Co1 Rh1 [R-3m] by TPSS → magnetic moment 1.15 μB/atom
MnFePtCo [Pmmm], +1% biaxial strain in the (100) plane by DFT (PBE) → magnetic moment 0.00 μB/atom
Fe1 Li2 Na1 O3 [P42/mnm] by DFT (r2SCAN) → magnetic moment 0.00 μB/atom
Gd1 Mn3 O7 Sr2 [Pmmm] by PBE+U → magnetic moment 1.54 μB/atom
O6 Pb1 Ru2 Sr1 [I-42m], (110) biaxial strain, ε = -1% by optB88-vdW → magnetic moment 0.25 μB/atom
Ba2CaOsO6 [Fm-3m], -0.5% biaxial strain in the (111) plane by DFT (PBEsol) (remark: not the ground state) → magnetic moment 0.17 μB/atom
ilmenite-type MnGeO3 [R-3], -3.6% uniaxial strain along [0001] by revTPSS → magnetic moment 0.00 μB/atom
Cd1 Lu1 V1 [I4mm] by DFT (r2SCAN) (remark: not the ground state) → magnetic moment 1.25 μB/atom